DFT results

| Formula | Symmetry | Case | Method | Result | measured |
|---|---|---|---|---|---|
| rhombohedral LaPd2Ga | R-3m | - | GGA-PBEsol | resistivity times mean free path, ρλ (mean over directions) 12.11 10⁻¹⁶ Ω m²; resistivity times mean free path, ρλ (in the basal plane) 9.818 10⁻¹⁶ Ω m²; resistivity times mean free path, ρλ (along c) 22.65 10⁻¹⁶ Ω m²; Poisson's ratio (Hill average) 0.350; longitudinal speed of sound in a polycrystal 3.960 km/s; transverse speed of sound in a polycrystal 1.905 km/s | - |
| FeSi-type RuSi | - | -0.5% uniaxial deformation along [110] | HSE | density 8.369 g/cm³; mean distance to the nearest neighbour 2.361 Å; shortest distance from Si to its first shell of neighbours 2.358 Å; longest distance from Si to its first shell of neighbours 2.916 Å; mean transverse strain 0.133 % | unstrained RuSi (cubic, T^4, P213): density 8.3 g/cm³ |